HSE06 ΔSCF on r2SCAN geometries run on quartz (silica) (space group P3221), Ge-C pair (GeSi–CO), charge -2, atom: C with 2 Si at 1.75 to 1.79 Å and 1 Ge at 1.81 Å, part of the defect (remark: such values missed their lab check) finished: C 1s XPS chemical shift vs. C on the Si site (q = 0) = -12.01 eV
PBEsol ΔSCF on r2SCAN+rVV10 geometries run on Ru(0001), with a full layer of H in fcc hollows, C atom (in C7H20NSi, which has no bond to the surface; bonded to 3 H and Si; C-Si 1.87 Å) of reacted SiMe3(NEt2) (turned into C7H20NSi (with H from the slab, with no bond to the surface)), coverage 0.99 per nm² (remark: not checked against measurements; other products may be lower; a charge-transfer final state, so the main line may lie higher) finished: core-level C 1s binding-energy shift (relative to C bonded to 3 H and Si in gaseous SiMe3(NEt2), after adding the adsorbate-free surface's work function) = 1.60 eV
RPBE ΔSCF on r2SCAN+rVV10 geometries run on Ir(111)-(2×2)-O (θ = 1/4, fcc sites), C atom (bonded to 2 H and C, and to Ir of the surface; one of 2 alike) of intact adsorbed C2H4, at a coverage of 0.98/nm² (remark: not checked against measurements) finished: work-function-corrected C 1s BE shift (adsorbate-free surface Φ added) relative to C bonded to 2 H and C in gas-phase C2H4 = -1.71 eV
PBEsol ΔSCF on r2SCAN+rVV10 geometries run on fluorinated monoclinic HfO2(-111) surface (18.3 F/nm²), C atom (bonded to 3 H and C) of intact adsorbed EtSH, at a coverage of 0.76/nm² (remark: not checked against measurements; the surface is metastable, as it has a lower form; a bond of the surface opens) finished: ΔEB(C 1s) relative to C bonded to 3 H and C in C2H5SH(g) = 0.09 eV
HSE06 ΔSCF on r2SCAN+rVV10 geometries run on amorphous Al2O3 with 7.2 OH per nm², C atom (bonded to 3 H and Si; C-Si 1.85 Å) of intact adsorbed trimethyl(pyrrolidino)silane, coverage 0.90 per nm² (remark: not checked against measurements; one small patch, and a learned potential made the glass; the surface is metastable, as it has a lower form; a bond of the surface opens) finished: core-level C 1s binding-energy shift (relative to C bonded to 3 H and Si in gaseous SiMe3(NC4H8)) = -0.17 eV
r2SCAN ΔSCF on r2SCAN+rVV10 geometries run on adsorbate-free Mo (110) facet, C atom (bonded to 3 H and Si; one of 3 alike) of intact adsorbed SiMe3(OMe), at a coverage of 0.89/nm² (remark: not checked against measurements; the hole is probably overscreened in this small cell; a charge-transfer final state, so the main line may lie higher) finished: core-level C 1s binding-energy shift (relative to C bonded to 3 H and Si in gaseous SiMe3(OMe), after adding the adsorbate-free surface's work function) = 0.29 eV, final-state (screening) part of the C 1s shift (relative to C bonded to 3 H and Si in gaseous SiMe3(OMe), after adding the adsorbate-free surface's work function) = -1.34 eV
HSE06 ΔSCF on r2SCAN+rVV10 geometries run on Si(100)-(2×1), with one H on each dimer atom, C atom (in C4H10AlO; bonded to 3 H and Al) of the adsorbed product of the step Si-H* + AlMe2(OiPr) → Si-AlMe(OiPr)* + CH4, coverage 0.85 per nm² (remark: not checked against measurements; the product may have lower forms) finished: ΔEB(C 1s) relative to gaseous Me2AlOiPr (reference C bound to 3 H and Al) = -1.18 eV